DFT results

* Te<sub>3</sub>Se<sub>3</sub> (space group R3): DD-r²SCANH with spin-orbit coupling calculated band-gap energy 1.0 eV; vs expt.: Se0.5Te0.5 (alloy, P3121): optical gap 0.75 eV (approximate, nominal composition, optical absorption)
* BiAl3S3 (space group No. 160): r²SCAN+rVV10 magnetization M 0.0 Bohr magnetons per atom